- reduced-density amorphous InGaZnO$_{4}$ (ρ = 4.75 g cm⁻³), In atom (bonded to 5 O; 3.76 Å from the defect) at an O vacancy holding one H (charge -1; as H on metal; the missing O was bonded to 2 In and 1 Ga; nearest metals Ga at 1.9 Å, In at 2.0 Å, In at 3.1 Å, Zn at 3.1 Å and In at 3.8 Å): LAK on r2SCAN geometries (remark: such values missed their lab check, which had only other elements; a learned potential made the glass; it may ionize in a larger cell; metals trap two of the electrons, and in HSE06 such forms are almost never as stable as charge +1) QCC C_Q for In-115 -127 MHz